Formula	Case	Theory	IP [eV]
ZrHfS2Se2	two-dimensional crystal	DFT (PBEsol)	5.9